| Compound | Space group | Theory | D(E) averaged from about 0.4 eV below to about 0.4 eV above E$_F$ [states/eV per atom] | Degree of spin polarisation around E$_F$ [%] | G$_H$ [GPa] | Young's modulus (Voigt–Reuss–Hill average) [GPa] | Maximum local spin moment [μB] | Poisson's ratio (Voigt–Reuss–Hill average) |
|---|---|---|---|---|---|---|---|---|
| Fe2Co3PtNi2 | Cmmm | DFT-PBEsol | 0.924 | -38.73 | 109.9 | 285.1 | 2.743 | 0.297 |